Simulation summary

| Compound | Space group | System | Theory | Remark | Result |
|---|---|---|---|---|---|
| AgHfGe₂ | P4/nmm, tetragonal | (101) surface, 10.7 Å film | DFT (r2SCAN) | - | vacuum work function 4.90 eV |
| CrMoW | P3m1, trigonal | - | hybrid DFT (HSE06) | - | D(E) averaged from about 0.2 eV below to about 0.2 eV above EF 0.302 states/eV per atom |
| NiPdCo₄ | Amm2, orthorhombic | (110) surface, 4.3 Å film | AM05 | - | vacuum work function 4.47 eV |
| Co₃Ti₅ | P4/mmm, tetragonal | Ta_Ti (site 1 of 3), 1 in 20 | DFT (r2SCAN) | - | unit cell dimension a 2.997 angstrom; cell parameter along the c axis 12.70 angstrom; average nearest-neighbor distance at the 8-coordinate dopant site 2.596 angstrom; volume change per atom 0.521 % |
| Ba₂GeBi₂ | C2/m, monoclinic | - | DFT (r2SCAN) | - | mean nearest-neighbour (NN) distance of germanium for a coordination number of 3 2.848 angstrom |
| Cs₂AgInCl₆ (cesium silver indium chloride) | I4/mmm, tetragonal | - | DFT (r2SCAN) | - | unit cell dimension a 7.437 angstrom; cell parameter along the c axis 10.51 angstrom |
| Cu₃PdPt₂ | P4/mmm, tetragonal | (110) surface, 5.8 Å film | DFT-PBEsol | - | γ_surf 2.06 J/m² |
| Sr3MnNi2O9 | P-3m1 | - | DFT-PBEsol | - | net magnetization 0.11 Bohr magnetons per atom |
| Pt₂SrGe | P6₃/mmc, hexagonal | (11-20) surface, 10.8 Å film | DFT (r2SCAN) | - | avg. NN distance rNN 2.676 angstrom; height difference between the highest and lowest nuclei in the film 8.781 angstrom; shortest interatomic distance d_min 2.498 angstrom |
| tetragonal AgCsCl₂ | - | (100) surface, 5.0 Å film | hybrid DFT (HSE06) | - | EA 2.35 eV |
| CsIO3 | R3m | Si substituting for I, under -1.6% of biaxial strain in the (0001) plane, 25% Si | DFT-PBEsol | - | unit cell dimension a 6.409 angstrom; cell parameter along the c axis 8.113 angstrom; average nearest-neighbor distance at the 3-coordinate dopant site 1.583 angstrom; volume change per atom 0.614 % |
| AlGa₂Pd₂ | P-3m1, trigonal | (0001) surface, 10.3 Å film | optPBE-vdW | - | D(E) averaged from about 0.2 eV below to about 0.2 eV above EF 0.335 states/eV per atom |
| β-H₃Fe₂O₃Cl | - | Co_Fe (4-fold site), 1 in 8 | PBEsol+DMFT | - | largest screened d-shell local moment in the paramagnetic phase 3.870 μB; maximum instantaneous local moment of a d shell 3.887 μB |
| CoCrO₄ (cobalt chromate) | Cmcm, orthorhombic | - | WC | doubtful: it includes the strain energy of another functional's geometry | E_form -1.47 eV/atom |
| CoPdNi2 | P-6m2 | (11-20) surface, 6.4 Å film | DFT-PBEsol | - | net magnetization 0.90 Bohr magnetons per atom |
| Pt2PdNi6 | P42/mnm | - | DFT-PBEsol | - | E_form -0.04 eV/atom |